DFT results

rhombohedral Li2CaAg2As2 in R-3m / mBEEF / formation energy -0.72 eV/atom
trigonal Sn3Ge2Si3 in P3m1 / AM05+SOC (remark: doubtful: it includes the strain energy of another functional's geometry) / formation energy 0.17 eV/atom
hexagonal Ga4Se3S in P63mc, -2.4% uniaxial strain parallel to [1-100] / EV93 / calculated smallest direct gap 1.804 eV
monoclinic Zr2GaSe4 in P2/m / DFT-PBEsol / density of states within about 0.2 eV of the Fermi level 0.344 states/eV per atom
alpha-NbO2 in I41/a, +1% biaxial (001) strain at constant perpendicular cell length / MACE-MPA-0 (machine-learned potential) / energy relative to the unstrained cell 3.249 meV/atom / mean in-plane stress, positive in tension 4.153 GPa
vacancy-ordered double perovskite Rb2SeBr6, at 4 GPa / DFT-PBEsol (remark: doubtful) / hole mass (harmonic mean over directions) 0.764 m_e
trigonal CrMo3C2N2 in P3m1 / DFT-r2SCAN / density of states within about 0.2 eV of the Fermi level 0.371 states/eV per atom / shear modulus (Hill average) 247.6 GPa / Young's modulus (Hill average) 604.9 GPa / elastic constant C11 633.6 GPa / elastic constant C12 177.8 GPa / elastic constant C13 211.3 GPa
ZnBi2O6 in C2/m / DFT-r2SCAN / volume 13.4 Å³/atom
orthorhombic Mg2HgZnSeTe3 in Pmm2 / PET-OMat-S (machine-learned potential) / lowest optical phonon at the zone centre (negative if imaginary) 21.77 cm⁻¹
hexagonal VFeGaC in P63mc / DFT-PBEsol / density 7.074 g/cm³ / mean distance to the nearest neighbour 2.105 Å / lattice constant a 2.901 Å / lattice constant c 12.14 Å / mean distance from the Fe site to its 3 nearest neighbours 1.922 Å
trigonal Fe3Co4Ga2 in P-3m1 / DFT-PBEsol / volume 11.2 Å³/atom
tetragonal CuReO4 in I41cd / MACE-MPA-0+D3(BJ) (machine-learned potential) / elastic constant C44 12.47 GPa / Poisson's ratio (Hill average) 0.381 / longitudinal speed of sound in a polycrystal 3.108 km/s / transverse speed of sound in a polycrystal 1.363 km/s / elastic Debye temperature 185.2 K
tetragonal LiNbIrAl in P-42m, +1.6% biaxial (100) strain at constant perpendicular cell length / HSEsol / calculated band gap 0.00 eV
orthorhombic BaAlInPo4 in I222 / DFT-HSE06 / calculated band gap 1.23 eV
CoRh6Au in P4/mmm / DFT-HSE06 (remark: not the ground state) / net magnetic moment 0.02 μB/atom
hexagonal Y3Ni2Ag3 in P-62m, +2% biaxial (0001) strain at constant perpendicular cell length / MS1 (remark: doubtful: the average over energy may be far from the value at the Fermi level itself, and can even change the other way) / density of states within about 0.2 eV of the Fermi level 0.719 states/eV per atom